Task: estimate the HSE result for Cu₂MnHfS₄ [No. 121] (remark: doubtful).
Answer: directionally averaged hole effective mass (harmonic mean) 1.460 m_e